DFT results

Q: What does DFT (PBEsol) give for the (100) surface of SrRuFeGe2 (I-4m2) (8.2 Å film)?
A: The E_vac − EF is 3.97 eV.

Q: What does hybrid DFT (HSE06) give for Fe2Co5Ge(100) surface (Pbam) (thickness t = 12.2 Å) (remark: doubtful)?
A: The E_vac − EF is 3.97 eV.

Task: estimate the vdW-DF-C09 result for HfTiMoNi(110) surface (P4mm) (thickness t = 4.5 Å).
Answer: E_vac − EF 3.89 eV

Task: estimate the optB88-vdW result for TiNb3C2N2(100) surface (I4/mmm) (thickness t = 4.4 Å).
Answer: E_vac − EF 3.12 eV

Task: estimate the hybrid DFT (HSE06) result for Nb3W2Mo(110) surface (P4mm) (thickness t = 6.8 Å).
Answer: E_vac − EF 4.69 eV

Q: What does hybrid DFT (HSE06) give for Zr2TiN(11-20) surface (P6_3/mmc) (thickness t = 6.3 Å)?
A: The E_vac − EF is 2.99 eV.

Task: estimate the DFT (PBEsol) result for the (110) surface of WFePt2 (P4/mmm) (3.8 Å film).
Answer: E_vac − EF 4.91 eV

Q: What does AM05 give for Rh7Al3(100) surface (C2/m) (thickness t = 12.8 Å)?
A: The E_vac − EF is 4.50 eV.

Task: estimate the HISS result for Sc4InGaN2(11-20) surface (P-6m2) (thickness t = 6.4 Å).
Answer: E_vac − EF 2.98 eV

Q: What does DFT (PBEsol) give for Fe3PtNi2(110) surface (P4/mmm) (thickness t = 7.3 Å)?
A: The E_vac − EF is 4.88 eV.

Q: What does v2-sregTM give for Ti2NbAl3(10-10) surface (P-3m1) (thickness t = 7.8 Å)?
A: The E_vac − EF is 4.16 eV.

Q: What does r2SCAN+SOC give for Ca2Pd(10-10) surface (P-62m) (thickness t = 13.6 Å)?
A: The E_vac − EF is 2.60 eV.

Task: estimate the HISS result for NbMo4(100) surface (I4/m) (thickness t = 10.6 Å).
Answer: E_vac − EF 4.25 eV

Q: What does DFT (PBEsol) give for LaRh2SbAs(100) surface (P4/nmm) (thickness t = 8.8 Å)?
A: The E_vac − EF is 4.05 eV.

Task: estimate the DFT (PBEsol) result for a (110) surface slab of Zr2MnRh (thickness ~11 Å, Ti replacing the outermost Mn atoms).
Answer: E_vac − EF 4.01 eV

Task: estimate the HSEsol result for a (110) surface slab of MgTiCuIn (thickness ~11 Å, Ga replacing the outermost In atoms) (remark: doubtful).
Answer: E_vac − EF 3.93 eV

Q: What does HISS give for Y2PdAg(110) surface (P4/mmm) (thickness t = 19.8 Å)?
A: The E_vac − EF is 3.22 eV.

Q: What does DFT (PBEsol) give for Ti2NiAs(010) surface (P2_1/m) (thickness t = 5.4 Å)?
A: The E_vac − EF is 3.85 eV.

Task: estimate the DFT (PBEsol) result for Zr2AgIn(110) surface (P4/mmm) (thickness t = 4.4 Å).
Answer: E_vac − EF 3.99 eV

Q: What does HSE06+D3(BJ) give for a sheet of OsOCl2 (Immm) (3 layers) (remark: doubtful)?
A: The E_vac − EF is 5.35 eV.

Q: What does DFT-LDA give for the (100) surface of Sc2Cu2In (P4/mbm) (10.7 Å film)?
A: The E_vac − EF is 3.68 eV.

Task: estimate the HISS result for a (11-20) surface slab of CaNbB4 (thickness ~8 Å, Sr replacing the outermost Ca atoms).
Answer: E_vac − EF 3.15 eV

Task: estimate the HSE03 result for a (001) surface slab of TaPt2 (thickness ≈ 8 Å, indexed as {11-20} in the underlying hexagonal cell, Al substituted for the outermost Ta) (remark: doubtful: this k-mesh is coarse for a metal).
Answer: E_vac − EF 4.59 eV

Q: What does HSEsol give for a (110) surface slab of MgSc3In2 (thickness ~8 Å, Al replacing the outermost In atoms)?
A: The E_vac − EF is 3.90 eV.